DFT results

According to r²SCAN with spin–orbit coupling, AuPt2Cr (P4/mmm) has a Cr orbital moment for magnetization along the c axis of 0.063 μ_B.
At the r2SCAN meta-GGA level, IrZrLa2P2O2 (P-4m2) shows an EFG tensor eigenvalue Vzz for Ir of 15.6 ×10²¹ V/m², a ηQ(Ir) of 0.00, a modulus of the iridium nuclear quadrupole coupling e²Qq/h of 309 MHz and a highest pure quadrupole resonance frequency of iridium of 154 MHz.
At the r²SCAN+rVV10 level, Ga2Te2S (Cc) shows a 1D u_rms(Ga) at 298 K of 0.115 angstrom, a 1D u_rms(Te) at 298 K of 0.124 angstrom and a 1D u_rms(S) at 298 K of 0.111 angstrom.
According to r2SCAN meta-GGA, CrMn3MgO8 (C2/m) has a mean-field ordering temperature of 210 K and a TCW of -128 K.
At the r2SCAN meta-GGA level, Bi2Au2Ag (P4/mbm) shows a ηQ(Bi) of 0.19.
According to r2SCAN meta-GGA, GaCuSe2 (P3m1) has a r.m.s. amplitude of thermal vibration of Cu along the c-axis at T = 298 K of 0.139 angstrom, an rms displacement of Cu perpendicular to c at 298 K of 0.135 angstrom, a r.m.s. amplitude of thermal vibration of Ga along the c-axis at T = 298 K of 0.100 angstrom, an rms displacement of Ga perpendicular to c at 298 K of 0.107 angstrom, a r.m.s. amplitude of thermal vibration of Se along the c-axis at T = 298 K of 0.097 angstrom and an rms displacement of Se perpendicular to c at 298 K of 0.108 angstrom.
At the r²SCAN+rVV10 level, OsTlNaBr6 (P-31c) shows an EFG tensor eigenvalue Vzz for Os of -37.0 ×10²¹ V/m², a ηQ(Os) of 0.00, a modulus of the osmium nuclear quadrupole coupling e²Qq/h of 769 MHz, a highest pure quadrupole resonance frequency of osmium of 385 MHz and a ηQ(Br) of 0.32.
According to HSE06 hybrid DFT, PdAgBa3O6 (R-3c) has a maximum absolute site-projected moment within Ag spheres of 0.33 μ_B and a maximum absolute site-projected moment within O spheres of 0.23 μ_B.
At the HSE06 with spin–orbit coupling level, free carriers (electrons) in ordered SnTe0.2Se0.8 (C2/m) shows a thermopower S with 1e+21 carriers/cm³ at 900 K of -87 μV/K.
According to r²SCAN with HSE06 band edges, Ti on Zn's site in ZnTi(BO3)2 (P21/c) (in the growth that favours it most) (remark: further charges may be stable) has a formation energy at the VBM for charge state 0 of 0.18 eV.
According to HSE06 with spin–orbit coupling, Bi3AsSe3 (P21/m) has an intrinsic Seebeck coefficient at 900 K of -44 μV/K.
At the r²SCAN+U+rVV10 shifted to the HSE06 gap level, Rb2Cu2NiCl6 (P-1) shows a threshold energy for direct absorption of 1 per micrometer of 3.20 eV, a calculated E_onset − Eg of 0.05 eV, a threshold energy for direct absorption of 10 per micrometer of 5.41 eV, a coefficient of direct absorption for 589 nm light of 0.00 per μm and a maximum theoretical PV efficiency for a 0.5-micrometer-thick absorber (direct absorption only) of 2.8 %.
At the r²SCAN+rVV10 level, GaMgTe3 (P21/m) shows a light transmittance τv of a 10 nm layer of 67 %.
According to r2SCAN meta-GGA, Pd3PtAg3 (R-3) has an EFG tensor eigenvalue Vzz for Pt of -1.37 ×10²¹ V/m² and a ηQ(Pt) of 0.00.
According to r2SCAN meta-GGA, Y2Au2Zn3 (C2/m) has an EFG tensor eigenvalue Vzz for Au of 14.5 ×10²¹ V/m², a ηQ(Au) of 0.55, a modulus of the gold nuclear quadrupole coupling e²Qq/h of 191 MHz and a highest pure quadrupole resonance frequency of gold of 100 MHz.
At the r²SCAN with HSE06 band edges level, a W dopant on a Nb site in monoclinic NbAlO4 (in the growth that favours it most) shows a formation energy at the VBM for charge state +1 of -2.75 eV and a formation energy at the VBM for charge state 0 of 0.80 eV.
According to HSE06+D3, V2FeO4 (Fd-3m) (remark: D3 may have made this false) has a calculated VBM–CBM gap of 2.15 eV.
At the r2SCAN meta-GGA level, IrAgCsF6 (C2) shows an unsigned on-site spin magnetic moment (Ir, w/ SOC) of 0.04 μ_B and a total spin magnetic moment with spin-orbit coupling of 0.07 μB per formula unit.
According to r²SCAN+rVV10, C8H11N5 (P-1) has an average H Bader charge of 0.10 e.
According to r²SCAN+rVV10, a film of NbGa3 (001) on InP (100) (remark: this method failed a lab check: work of separation) has an ideal work of separation of 1.95 J/m^2.
According to r2SCAN meta-GGA, Al4Au3RhLa2 (P-4m2) has an EFG tensor eigenvalue Vzz for Rh of 0.78 ×10²¹ V/m².
At the r2SCAN meta-GGA level, a TaN contact to SiGe (110) shows an interfacial energy γ of 0.87 J/m^2.
According to r²SCAN with HSE06 band edges, Sb on Ge's site in Sr3GeO5 (P4/ncc) (remark: further charges may be stable) has a (+/-) thermodynamic transition level above the valence band edge of 2.56 eV and a (+/-) thermodynamic transition level below the conduction band edge of 2.06 eV.
According to r²SCAN with spin–orbit coupling, Ga2Rh4NiSc (P4/mmm) has a magnetocrystalline anisotropy constant of 0.24 MJ/m³ and a magnetic anisotropy ΔE of 0.17 meV per magnetic atom.